Formula, Case, Theory, Remark, Result
"hydroxylated anatase TiO2(001), with 4.7 terminal OH per nm²", "surface Ti atom (bonded to 4 O, and to 2 F of the adsorbate; 1.7 Å below the adsorbate-free surface's top heavy atom) beside reacted NF3 (split into NO (with O from the slab, with no bond to the surface) and 3 × F (on Ti)), coverage 0.78 per nm²", HSE06 ΔSCF on r²SCAN+rVV10 geometries, "its lab check passed, but had no case like this; the real surface's full reconstruction is left out; other products may be lower; less sure, as electrons probably drifted into a level that the hole pulls down; less sure for a transition metal in a compound", Ti 2p3/2 chemical shift referenced to the substrate's own Ti 2p3/2 line 0.53 eV
NH-terminated TiN(111) (1 ML of NH on the sites of the next N layer), "surface Ti atom (bonded to 3 N, and to 2 F of the adsorbate; 0.9 Å above the adsorbate-free surface's top heavy atom) beside reacted SF6 (split into F4S (with no bond to the surface) and 2 × F (on Ti)), adsorbate coverage of 1.08 per nm²", r²SCAN ΔSCF on r²SCAN+rVV10 geometries, "its lab check passed, but had no case like this; an idealized termination; other products may be lower", Ti 2p3/2 chemical shift referenced to the substrate's own Ti 2p3/2 line 1.48 eV; initial-state Ti 2p3/2 chemical shift referenced to the substrate signal 0.92 eV; final-state term of ΔEB(Ti 2p3/2) relative to the substrate peak 0.56 eV